DFT results

We ran rev-vdW-DF2 on Mn<sub>2</sub>MoS<sub>4</sub>Se<sub>2</sub> (P3m1, no. 156) and found that its net magnetic moment is 0.24 μB per atom.
When T′-phase lanthanum copper oxide (sheared by +1.2% between the [100] and [001] axes) is calculated with SCAN, the density of states within about 0.2 eV of the Fermi level is 0.106 states/eV per atom.
We ran DFT (LDA) on Cs<sub>2</sub>SrS<sub>2</sub>O<sub>8</sub> (R-3m, no. 166) (remark: without LO-TO splitting) and found that its highest zone-center phonon frequency is 1134 cm⁻¹.
We ran PET-OMat-S (machine-learned potential) on PdAuCu<sub>2</sub>In<sub>8</sub> (I4/mmm, no. 139) and found that its lowest optical phonon at the zone centre (negative if imaginary) is 58.46 cm⁻¹.